{"formula": "monoclinic cupric molybdate", "sg": "C2/c, monoclinic", "xc": "DFT-PBEsol", "formation enthalpy [eV atom⁻¹]": -1.53, "experiment": "CuMoO4 (P-1): formation enthalpy = -225 kcal/mol (298 K)"}
{"formula": "tetragonal CaMnIrGe2", "sg": "I-4m2, tetragonal", "case": "(100) surface plane, 8.0 Å thick layer", "xc": "rVV10", "calculated energy band gap [eV]": 0.00}
{"formula": "tetragonal Rb2PdH4", "sg": "P42/mnm, tetragonal", "case": "(100) surface plane, 14.5 Å thick layer", "xc": "DFT-PBEsol", "calculated smallest direct gap [eV]": 2.961}
{"formula": "orthorhombic LaCo2Zn5", "sg": "Immm, orthorhombic", "xc": "SevenNet-l3i5 (machine-learned potential)", "wavenumber of the lowest-lying optical phonon at the Brillouin zone centre (negative if imaginary) [1/cm]": 63.63}